With DFT-HSE06, we obtain for a Sn$_{\mathrm{i}}^{0}$ center in SrMgAlSn$_{2}$ [I-4m2] (45-atom cell, from the pure elements) (remark: doubtful: it includes the strain energy of another functional's geometry) an E$_{f}$ of 1.75 eV.